DFT results

cubic V$_{6}$RuCo in Pm$\bar{3}$ was studied in r2SCAN, where its formation energy equals -0.2 eV/atom. Ti5Cd3 in Cmmm was studied in PET-MAD-S 1.6 (machine-learned potential), where its formation energy equals 0.0 eV/atom.